Computed values

Calculations on Ba3 Ca1 O9 Sn2 in P3̄m1, no. 164 ((101̄0) in-plane biaxial strain of -2%) with DFT-PBEsol yield a calculated band gap of 0.00 eV.
With MS2, we obtain for trigonal Se in P3121 (+4.5% uniaxial strain along [11-20]) a calculated band gap of 1.30 eV. In the lab, unstrained Se (P3121) shows a band gap of 1.8 eV (298 K).
With r2SCAN+rVV10, we obtain for Mn1 Te4 Ti1 in P3̄m1, no. 164 ((0001) biaxial strain, ε_∥ = +3%, ε_⊥ = 0) a calculated band gap of 0.00 eV.
Calculations on oxammite (C₂H₁₀N₂O₅) ((100) in-plane biaxial strain of +1.6%) with HSE06+D3 yield a calculated band gap of 5.14 eV.
With r2SCAN50, we obtain for Cd1 Cl1 I1 in P2₁/m, no. 11 a calculated band gap of 5.90 eV.
With DFT-HSE06, we obtain for Fe3 Se1 in Cmcm, no. 63 a calculated band gap of 0.00 eV.
Calculations on C₆H₁₄Fe₂N₄O₄Te₂ in P1̄, no. 2 with HSE06+D3 yield a calculated band gap of 2.27 eV.
Calculations on Cd1 S2 Se3 Zn4 in Imm2, no. 44 ((100) in-plane biaxial strain of -3%) with PBEsol+D3(BJ) yield a calculated band gap of 1.46 eV.
Calculations on Br1 I2 Nb1 O1 in C2/m, no. 12 (P = 1 GPa) with HSE06+D3 yield a calculated band gap of 1.47 eV.
With DFT-HSE06, we obtain for Ir2 Ni2 Ru3 in R3̄m, no. 166 a calculated band gap of 0.00 eV.
Calculations on Co1 F6 Sn1 in R3̄, no. 148 with GW (G0W0 from r2SCAN) yield a calculated band gap of 4.53 eV.
Calculations on Cu₂Te (copper(I) telluride) in Cmcm, no. 63 ((010) in-plane biaxial strain of -1%) with mBEEF yield a calculated band gap of 0.00 eV. Experiment gives unstrained Cu2Te (phase not stated) an optical gap of 1.04 eV (optical).